Within HISS+SOC, a trigonal Al2BPAs2(11-20) slab (#156) (3.7 Å thin film) is found to have an ionization potential of 5.63 eV.
Within optB88-vdW, a hexagonal ordered Sn0.5Ge0.5(10-10) slab (#194) (11.2 Å thick hydrogen-passivated film) is found to have a calculated band gap of 0.36 eV.
A (10-10) surface slab of Nb4V2C3 (~9 Å slab cut parallel to {11-20} of the hexagonal parent structure, with W occupying the outermost Nb sites) was studied in HISS, where its density of states within about 0.2 eV of the Fermi level equals 0.266 states/eV per atom, its spin polarisation near the Fermi level equals -3.05 % and its largest spin moment on one atom equals 1.653 μB.
Within SevenNet-l3i5 (machine-learned potential), a freestanding sheet of ordered PbS0.5Te0.375Se0.125 is found to have an energy of mixing from Pb2SSe and Pb2STe as such sheets of -1.161 meV/atom.
monoclinic Ca6Zn5Ga (#12) was studied in r²SCAN+SOC, where its density of states within about 0.4 eV of the Fermi level equals 0.563 states/eV per atom.
monoclinic ordered Hf1.5Zr1.5ZnO (#8) was studied in r2SCAN, where its transverse speed of sound in a polycrystal equals 3.005 km/s and its elastic Debye temperature equals 390.0 K.
Within mBEEF, a Cd substitutional on Ga (site 3 of 4) in triclinic ordered GaTe0.5Se0.5 (#2) (1 in every 16 substituted) (remark: doubtful: the moment doesn't fit the electron count, so bands are partly filled on this k-mesh) is found to have a net spin moment of the cell of 0.556 μB and a largest spin moment on one atom of 0.036 μB.
Within PET-OMat-S (machine-learned potential), a Sn substitutional on Sb in monoclinic ordered GaP0.2As0.6Sb0.2 (#8) (1 in every 5 substituted) is found to have a substitution energy of 0.65 eV.